beta-Si3N4 (P63/m), diffusion of interstitial phosphorus, path: the lowest for long-range travel along one line, charge +1 / DD-r²SCAN (remark: a rival form or path lies close; not checked against measurements) / lowest principal value of the migration dipole tensor, P_saddle − ⟨P_ground⟩ with the ground state averaged over its orientations (positive when it dilates the lattice): -3.3 eV / intermediate principal component of the activation elastic dipole, saddle point minus orientation-averaged ground state (positive if it expands the crystal): -2.2 eV / largest principal value of the saddle-point elastic dipole tensor relative to the orientationally averaged ground-state dipole tensor (positive for lattice expansion): 4.8 eV
H-terminated Si(111) except at the reaction site, reaction Cl* + H* → HCl(g) (recombinative desorption) at two neighbouring top atoms (Ge-Cl and Ge-H), 1.15 nm² surface cell / RPBE//r²SCAN+rVV10 (remark: not checked against measurements; a state with two lone dangling bonds may have a lower, spin-polarized form) / ΔE_rxn (separated products): 2.01 eV / surface reaction energy excluding product desorption: 1.88 eV / E_des (product): 0.12 eV
amorphous HfO2 with 6.7×10¹⁴ OH/cm², reaction O-H* + Hf(MeCp)2Me2 → O-Hf(MeCp)Me2* + MeCpH (Hf(MeCp)2Me2 = dimethylbis(methylcyclopentadienyl)hafnium) at a full inhibitor layer of aniline (bound by aniline + OH* → C6H6N* + H2O; 4.2 per nm²), less one molecule per cell,, supercell area 1.19 nm², p_gas = 10 Pa / transition-state theory on optB88-vdW//r²SCAN+rVV10 (remark: not checked against measurements; a surface atom is drawn up, over an unknown barrier; an unconfirmed saddle; one patch of a glass that a learned potential made; with estimated vibrations) / log10 of net reaction events per site per second at 150 °C, disregarding competing reactions: -22.9 / log10 of net reaction events per site per second at 250 °C, disregarding competing reactions: -19.1 / log10 of net reaction events per site per second at 350 °C, disregarding competing reactions: -16.4
Mg-doped m-ZrO2 (P21/c), 3.12 cat% Mg, with 1.56% compensating O vacancies, on a (001) polar-phase template at -3% epitaxial strain, in its own energetically favored orientation, one Zr31MgO63 quasirandom configuration / r²SCAN+rVV10 (remark: not checked against measurements) / average low-frequency dielectric constant at constant strain: 18.1 / strain-clamped static relative permittivity normal to the film, longest cell axis out of plane and unique twofold axis in plane: 15.7 / ⟨ε∞⟩: 4.84 / minimum principal static dielectric constant (clamped, constant strain): 15.5 / ε2^S (static, ε1^S ≤ ε2^S ≤ ε3^S, principal values): 19.0 / highest principal component of the static clamped-strain permittivity: 19.7
amorphous SiO2 with 4.1 OH per nm², reaction W(CO)6 → W(CO)5* + CO, 1.45 nm² cell, gas at 10 Pa / transition-state theory on r²SCAN+rVV10 (remark: this method missed its lab check on sticking probabilities; one patch of a glass that a learned potential made; the slab has a lower form) / log10 of net reaction events per site per second at 150 °C, disregarding competing reactions: -8.3 / log10 of net reaction events per site per second at 250 °C, disregarding competing reactions: -6.9 / log10 of net reaction events per site per second at 350 °C, disregarding competing reactions: -5.8 / log10 of net reaction events per site per second at 450 °C, disregarding competing reactions: -5.1
gas-phase dissociation PH2(vinyl) → PH2 + C2H3 / r²SCAN-D4//ωB97X-D3(BJ) (remark: not checked against measurements) / BDE(0 K): 3.16 eV
first transition state in the aqueous cleavage of the Si-O bond of Si(OH)-O at a corner of the cage Si4O6, whose other corners bear H (a cluster model of SiO2) by water, 3 further explicit waters, in pure water, associative path; at this point: Si-O forms / B3LYP-D4/C-PCM / length of the Si–O bond to the leaving group: 1.673 Å / imaginary frequency magnitude: 111 cm^-1 / silicon–oxygen separation along the forming bond: 2.321 Å / attack angle relative to the bond to the leaving group: 83 °
hexagonal La2O3 (P-3m1), Cd on La's site / DD-RSH-CAM (remark: a further charge may be stable; this method missed its lab check) / max. stable charge state q: 1 e / lowest stable charge state q: -3 e